First-principles data

β-Ga$_{2}$O$_{3}$, carbon–vacancy defect pair (CO–VO), defect charge -2, O sites with CN = 3 (host O–Ga 1.84–1.94 Å) and CN = 4 (host O–Ga 1.87–2.07 Å); r2SCAN meta-GGA; q$_{Bader}$(O) for one atom 4.4 Å from the defect center -1.30 e
amorphous In-Ga-Zn oxide (In:Ga:Zn = 10:1:1), O atom (bonded to 4 In; 2.75 Å from the defect) at interstitial H (charge +1; as a hydroxyl; nearest metals Ga at 2.4 Å, In at 2.6 Å, In at 2.9 Å, In at 3.1 Å and In at 3.3 Å); r2SCAN meta-GGA (remark: such values missed their lab check; a learned potential made the glass; includes a lasting rearrangement of the glass); NQCC C_Q for ¹⁷O 0.96 MHz; η (EFG) 0.68
cyclo[CH(SiI$_{2}$)CHCHCHCH]* → cyclo[CH(SiI)CHCHCHCH]* + I* on Si-terminated IrSi(011) (b < a < c); r2SCAN+rVV10//rev-vdW-DF2 (remark: not checked against measurements); reaction energy with each species adsorbed separately -0.25 eV
Al(C$_{2}$H$_{5}$)$_{3}$ on Al/Rh-terminated RhAl(110); rev-vdW-DF2 (remark: this method missed its lab check on binding energies); G$_{ads}$ (harmonic), 10 Pa, 200 °C -0.27 eV; G$_{ads}$ (harmonic), 10 Pa, 300 °C 0.04 eV; G$_{ads}$ (harmonic), 10 Pa, 400 °C 0.34 eV
densified SiO$_{2}$ glass, reaction Si-O + HF → Si-F + H-O of one molecule with one Si-O bond, for one representative 1.62 Å Si–O bond, attacked Si coordinated by 4 O, leaving O by 2 Si, Si–O–Si angle 139°; transition-state theory on r2SCAN+rVV10 (remark: not checked against measurements; the glass is a bond-switching model; rough, as the saddle's unstable mode wasn't resolved; the attacked bond doesn't fully break; no tunnelling or back reaction); log10 of the attempt frequency in s⁻¹ at 25 °C, including the zero-point energy factor 12.9; log10(k/s⁻¹) at 400 °C, with the molecule already next to the bond 4.2; log10 per-bond rate (s⁻¹, equilibrated with 1 bar of gas, 400 °C) -2.8; log10 of the attempt frequency in s⁻¹ at 400 °C, including the zero-point energy factor 12.5; log10(k/s⁻¹) at 900 °C, with the molecule already next to the bond 7.5; log10 per-bond rate (s⁻¹, equilibrated with 1 bar of gas, 900 °C) 0.7
C$_{2}$H$_{5}$* → CH$_{3}$CH* + H* on Al/Ir-terminated IrAl(110); harmonic transition-state theory on RPBE//rev-vdW-DF2; log10(k$_{f}$/s⁻¹) at 200 °C 8.1; log10(k$_{f}$/s⁻¹) at 300 °C 8.9; log10(k$_{f}$/s⁻¹) at 400 °C 9.5; log10 of the reverse reaction rate per site in s⁻¹ at unit coverages and 300 °C 8.0
rhombohedral YOF in R-3m, interstitial Zn; r2SCAN meta-GGA; nearest-neighbor Zn-O distance (charge state +2) 1.90 Å
reaction Ir(acac)(CO)2(g) + 3 NH3(g) → Ir(s) + 3 HCN(g) + 4 CO(g) + 13/2 H2(g), acac: acetylacetonate; ωB97M(2) with measured sublimation enthalpies (remark: the same calculation in ωB97M-V missed its lab check); ΔH(298 K) of reaction 8.66 eV
Si$_{36}$N$_{22}$C$_{28}$H$_{54}$ model of a-SiCN:H at 39 at% H, reaction Si-CH3 + NH3 → Si-NH2 + CH4 of one molecule with one Si-CH3 bond, at one 1.86 Å bond picked for a low transition state, with the attacked Si bonded to 2 N and 2 C, and the leaving C to 3 H and 1 Si at angles of 110°, 111° and 112° to the bond, before the molecule comes; r2SCAN+rVV10 (remark: the glass is a bond-switching model); q$_{Bader}$(attacked Si) 2.96 e; AIM charge on the departing carbon atom -0.74 e
In-Ga-Zn oxide (amorphous, 3:1:2 metal atomic ratio), O atom (bonded to 3 In and 1 Ga; 2.54 Å from the defect) at an O vacancy holding two H (charge 0; as two H on metals; the missing O was bonded to 4 In; nearest metals In at 1.9 Å, In at 2.2 Å, In at 2.4 Å, In at 2.4 Å and Ga at 3.4 Å); r2SCAN meta-GGA (remark: not checked against measurements; a learned potential made the glass; with the core hole its sign may differ); initial-state O 1s binding energy relative to the average for oxygen in the defect-free film 0.78 eV; ΔE$_{B}$(O 1s, initial state) with respect to the same site in the defect-free cell 0.17 eV
amorphous indium gallium oxide with an atomic In:Ga ratio of 1:5, In atom (neighbours O at 2.07, 2.10, 2.11, 2.12 and 2.39 Å; nearest metal Ga at 3.08 Å; 6.15 Å from the defect) at an O vacancy holding one H (charge 0; as H on metal; the missing O was bonded to 3 Ga; nearest metals Ga at 1.8 Å, Ga at 2.0 Å, Ga at 2.7 Å, Ga at 3.1 Å and Ga at 3.4 Å); LAK on r2SCAN geometries (remark: a learned potential made the glass; this form is never the stable one in HSE06); l = 0 component of the spin population in the atom's PAW augmentation sphere 0.005 electrons; on-site p spin magnetisation within the PAW radius -0.001 electrons; d-orbital spin population in the atom's PAW sphere 0.001 electrons
hydroxyl-terminated α-Al$_{2}$O$_{3}$(0001) (15.3 μ-OH/nm²), band of the bend of OH bonded to two Al and Hf (the higher in wavenumber of 2 such; 2 modes per cell) at the reacting site before the step O-HfCl3* + H2O → O-HfCl2(OH)* + HCl (earlier: HfCl4 binds at O-H and loses Cl as HCl), 1.4 nm² per periodic cell; r2SCAN+rVV10 (remark: not checked against measurements); IR intensity per cell from the dynamic dipole normal to the surface 85 km/mol